Calculated properties

Calculations on the etch step (*O)2(*S)SiF + H2O(g) → (*O)(*S)SiF(OH) + *OH (H2O breaking the Si-O back bond; S in place of one of the site's O neighbours) on OH-terminated α-cristobalite SiO2(101) (4.9 single silanols/nm²) (1.63 nm² cell) with ωB97M-V//r2SCAN+rVV10 (remark: r2SCAN+rVV10 missed its lab check on barriers) yield a barrier height measured from the adsorbed state of 1.92 eV, a transition-state energy vs. reactants at infinite separation of 1.32 eV and a reverse activation energy of 0.96 eV.

Calculations on the etch step (*Si)SiH2F → *SiH + SiHF(g) (SiHF leaving) on Si(111) with one H on each top Si atom (1.15 nm² cell) with r2SCAN+rVV10 (remark: this method missed its lab check on barriers; the products lie above the transition state; the saddle covers only part of the step; the saddle may be that of another motion) yield a reaction barrier of 2.05 eV and a largest cumulative energy rise from any state to a later one on the reaction and desorption pathway of 2.55 eV.